Calculated properties

GeSi2O6 [C2], +1.5% biaxial strain in the (100) plane, other dimensions held
functional: AM05
remark: doubtful
harmonic mean of the directional hole effective masses: 3.810 mₑ

orthorhombic Al₄GaP₅ [Imm2, no. 44], +1% [010] uniaxial strain
functional: PBE+D3(BJ)
harmonic mean of the directional hole effective masses: 0.322 mₑ

GeSi5C6 [P3m1], on the lattice of PbSi5C6
functional: GGA-PBE
harmonic mean of the directional hole effective masses: 0.552 mₑ

InGaS3 [C2/m], -1% biaxial strain in the (100) plane
functional: GGA-PBE
remark: doubtful
harmonic mean of the directional hole effective masses: 1.073 mₑ

tetragonal TaK₃O₈ [I4̄2m, no. 121], ε_biax = -1.5% in the (001) plane
functional: r²SCAN
remark: doubtful
harmonic mean of the directional hole effective masses: 3.724 mₑ

trigonal ScBN₂ [P3m1, no. 156]
functional: r²SCAN
harmonic mean of the directional hole effective masses: 1.192 mₑ

SnSi3O8 [C2], at 6 GPa
functional: DFT-LDA
harmonic mean of the directional hole effective masses: 2.014 mₑ

rhombohedral CuLiCl₂ [R3̄m, no. 166], external pressure of 6 GPa
functional: PW91
harmonic mean of the directional hole effective masses: 1.564 mₑ

W2Mo2S7Se [Cm], -1.2% biaxial strain in the (100) plane
functional: GFN1-xTB (tight binding)
harmonic mean of the directional hole effective masses: 1.012 mₑ

TiSi6C7 [R3m], +1.5% uniaxial strain along [0001]
functional: GGA-PBEsol
harmonic mean of the directional hole effective masses: 0.800 mₑ
energy relative to the unstrained structure: 3.453 meV per atom
uniaxial stress (+ tensile, − compressive): 6.945 GPa

orthorhombic Mo₃WS₈ [Imm2, no. 44], ε_biax = +0.5% in the (010) plane
functional: GFN1-xTB (tight binding)
remark: doubtful: it relaxed to a cell whose proportions differ from the given one's by over 8%
harmonic mean of the directional hole effective masses: 0.916 mₑ
energy relative to the unstrained structure: 0.549 meV per atom
mean biaxial stress (tension positive): 0.983 GPa

Li2AgCl3 [Immm], +2.4% biaxial strain in the (100) plane, other dimensions held
functional: r2SCAN+D3(BJ)
remark: doubtful
harmonic mean of the directional hole effective masses: 1.361 mₑ

tetragonal MoWO₆ [P4/n, no. 85]
functional: GGA-PBE
remark: doubtful
harmonic mean of the directional hole effective masses: 3.175 mₑ

trigonal Hf₂S₃Se [P3m1, no. 156]
functional: r2SCAN+rVV10
harmonic mean of the directional hole effective masses: 0.324 mₑ
Hill shear modulus: 26.52 GPa
VRH-averaged elastic modulus E: 64.43 GPa
c11: 145.5 GPa
c12: 27.76 GPa

monoclinic NbTaLi₂O₆ [C2, no. 5]
functional: GGA-PBE
harmonic mean of the directional hole effective masses: 1.557 mₑ

orthorhombic ZnMgCd₃SeTe₄ [C222, no. 21]
functional: GGA-PBE
harmonic mean of the directional hole effective masses: 0.205 mₑ